Simulation summary

HSE06 on r2SCAN geometries run on a-In-Ga-O (cation ratio In:Ga = 1:2), O vacancy (charge +1; the missing O was bonded to 2 In and 1 Ga; nearest metals Ga at 1.9 Å, In at 2.1 Å, In at 2.7 Å, Ga at 3.5 Å and Ga at 3.5 Å) (remark: not checked against measurements; a learned potential made the glass; this form is never the stable one in HSE06) finished: overall ESR hyperfine broadening from In, Ga and H nuclei (standard deviation σ) = 166.3 mT, rms width of the whole ESR spectrum from In, Ga and H hyperfine coupling with the dominant nucleus omitted = 49.3 mT, spin participation number divided by the number of atoms in the cell (N ≈ 180) = 0.039
r²SCAN run on amorphous In-Ga-Zn oxide (In:Ga:Zn = 1:3:2), interstitial H (charge 0; with a neutral H atom or a hole on O) (remark: not checked against measurements; a learned potential made the glass; such forms are almost never the stable ones; most sites ionize in HSE06) finished: average overall EPR linewidth (standard deviation) from In, Ga and H hyperfine interactions for 9 sites = 20.3 mT, σ of the entire EPR pattern (In, Ga and H hfs), min of 9 sites = 7.7 mT, largest overall EPR linewidth (standard deviation) from In, Ga and H hyperfine interactions across 9 sites = 43.1 mT, site-to-site variability (1σ) of the overall EPR envelope width, taken as a standard deviation, from In, Ga and H hyperfine structure (9 sites) = 10.3 mT
LAK on r2SCAN geometries run on a-Ga-Zn-O (cation ratio Ga:Zn = 1:1), O vacancy holding one H (charge 0; as H on metal; the missing O was bonded to 2 Ga and 2 Zn; nearest metals Ga at 1.8 Å, Ga at 1.8 Å, Zn at 2.3 Å, Zn at 2.3 Å and Zn at 3.5 Å) (remark: not checked against measurements; a learned potential made the glass; this form is never the stable one in HSE06) finished: overall ESR hyperfine broadening from In, Ga and H nuclei (standard deviation σ) = 123.2 mT, rms width of the whole ESR spectrum from In, Ga and H hyperfine coupling with the dominant nucleus omitted = 2.6 mT, spin participation number divided by the number of atoms in the cell (N ≈ 160) = 0.029
r²SCAN run on amorphous indium gallium zinc oxide with an atomic ratio of In:Ga:Zn = 1:2:1, O vacancy holding one H (charge 0; as H on metal; the missing O was bonded to 2 Ga and 1 Zn; nearest metals Ga at 1.6 Å, Zn at 2.1 Å, Ga at 2.3 Å, Ga at 3.1 Å and Zn at 3.1 Å) (remark: not checked against measurements; a learned potential made the glass; this form is never the stable one in HSE06) finished: overall ESR hyperfine broadening from In, Ga and H nuclei (standard deviation σ) = 58.0 mT, rms width of the whole ESR spectrum from In, Ga and H hyperfine coupling with the dominant nucleus omitted = 4.6 mT, spin participation number divided by the number of atoms in the cell (N ≈ 170) = 0.041
HSE06 on r2SCAN geometries run on amorphous Ga2O3, O vacancy (charge +1; the missing O was bonded to 3 Ga; nearest metals Ga at 1.7 Å, Ga at 1.7 Å, Ga at 1.8 Å, Ga at 3.7 Å and Ga at 3.7 Å) (remark: not checked against measurements; a learned potential made the glass; this form is never the stable one in HSE06) finished: overall ESR hyperfine broadening from In, Ga and H nuclei (standard deviation σ) = 74.6 mT, rms width of the whole ESR spectrum from In, Ga and H hyperfine coupling with the dominant nucleus omitted = 45.3 mT, spin participation number divided by the number of atoms in the cell (N ≈ 180) = 0.041
HSE06 on r2SCAN geometries run on a-Ga-Zn-O (cation ratio Ga:Zn = 5:1), O vacancy holding one H (charge 0; as H on metal; the missing O was bonded to 2 Ga and 2 Zn; nearest metals Zn at 1.8 Å, Ga at 1.9 Å, Zn at 2.2 Å, Ga at 2.3 Å and Ga at 3.2 Å) (remark: not checked against measurements; a learned potential made the glass; this form is never the stable one in HSE06) finished: overall ESR hyperfine broadening from In, Ga and H nuclei (standard deviation σ) = 67.1 mT, rms width of the whole ESR spectrum from In, Ga and H hyperfine coupling with the dominant nucleus omitted = 17.9 mT, spin participation number divided by the number of atoms in the cell (N ≈ 170) = 0.039
LAK on r2SCAN geometries run on amorphous InGaZnO4, O vacancy (charge +1; the missing O was bonded to 2 In and 2 Zn; nearest metals Zn at 1.9 Å, In at 2.1 Å, In at 2.4 Å, Ga at 3.0 Å and Zn at 3.4 Å) (remark: not checked against measurements; a learned potential made the glass; it may ionize in a larger cell; this form is never the stable one in HSE06) finished: overall ESR hyperfine broadening from In, Ga and H nuclei (standard deviation σ) = 185.7 mT, rms width of the whole ESR spectrum from In, Ga and H hyperfine coupling with the dominant nucleus omitted = 17.6 mT, spin participation number divided by the number of atoms in the cell (N ≈ 170) = 0.060
r²SCAN run on a-Ga-Zn-O (cation ratio Ga:Zn = 2:1), O vacancy holding two H (charge +1; as two H on metals; the missing O was bonded to 2 Ga and 1 Zn; nearest metals Zn at 1.8 Å, Ga at 1.9 Å, Ga at 2.2 Å, Ga at 3.0 Å and Ga at 3.3 Å) (remark: not checked against measurements; a learned potential made the glass; the structure isn't a minimum in HSE06; this form is never the stable one in HSE06) finished: overall ESR hyperfine broadening from In, Ga and H nuclei (standard deviation σ) = 15.2 mT, rms width of the whole ESR spectrum from In, Ga and H hyperfine coupling with the dominant nucleus omitted = 8.9 mT, spin participation number divided by the number of atoms in the cell (N ≈ 170) = 0.050
LAK on r2SCAN geometries run on amorphous In-Ga-Zn oxide (In:Ga:Zn = 1:1:2), O vacancy (charge +1; the missing O was bonded to 1 In, 1 Ga and 2 Zn; nearest metals Zn at 1.9 Å, Zn at 1.9 Å, In at 2.2 Å, Ga at 2.9 Å and Ga at 3.6 Å) (remark: not checked against measurements; a learned potential made the glass; it may ionize in a larger cell; this form is never the stable one in HSE06) finished: overall ESR hyperfine broadening from In, Ga and H nuclei (standard deviation σ) = 17.8 mT, rms width of the whole ESR spectrum from In, Ga and H hyperfine coupling with the dominant nucleus omitted = 13.2 mT, spin participation number divided by the number of atoms in the cell (N ≈ 160) = 0.070
LAK on r2SCAN geometries run on amorphous indium gallium zinc oxide with an atomic ratio of In:Ga:Zn = 2:1:2, O vacancy holding two H (charge +1; as two H on metals; the missing O was bonded to 3 In and 1 Zn; nearest metals In at 2.0 Å, Zn at 2.1 Å, In at 2.3 Å, In at 2.5 Å and Zn at 3.6 Å) (remark: not checked against measurements; a learned potential made the glass; the structure isn't a minimum in HSE06; this form is never the stable one in HSE06) finished: overall ESR hyperfine broadening from In, Ga and H nuclei (standard deviation σ) = 26.9 mT, rms width of the whole ESR spectrum from In, Ga and H hyperfine coupling with the dominant nucleus omitted = 17.6 mT, spin participation number divided by the number of atoms in the cell (N ≈ 160) = 0.054
LAK on r2SCAN geometries run on a-In-Zn-O (cation ratio In:Zn = 2:1), O vacancy holding two H (charge +1; as two H on metals; the missing O was bonded to 3 In and 1 Zn; nearest metals In at 2.2 Å, In at 2.2 Å, In at 2.5 Å, Zn at 2.6 Å and In at 3.3 Å) (remark: not checked against measurements; a learned potential made the glass; the structure isn't a minimum in HSE06; this form is never the stable one in HSE06) finished: overall ESR hyperfine broadening from In, Ga and H nuclei (standard deviation σ) = 20.7 mT, rms width of the whole ESR spectrum from In, Ga and H hyperfine coupling with the dominant nucleus omitted = 15.5 mT, spin participation number divided by the number of atoms in the cell (N ≈ 170) = 0.046
LAK on r2SCAN geometries run on a-In-Zn-O (cation ratio In:Zn = 1:5), interstitial H (charge 0; as H on metal; nearest metals Zn at 1.7 Å, Zn at 1.8 Å, Zn at 2.9 Å, Zn at 3.2 Å and Zn at 3.2 Å) (remark: not checked against measurements; a learned potential made the glass; this form is never the stable one in HSE06) finished: overall ESR hyperfine broadening from In, Ga and H nuclei (standard deviation σ) = 11.2 mT, rms width of the whole ESR spectrum from In, Ga and H hyperfine coupling with the dominant nucleus omitted = 5.3 mT, spin participation number divided by the number of atoms in the cell (N ≈ 150) = 0.066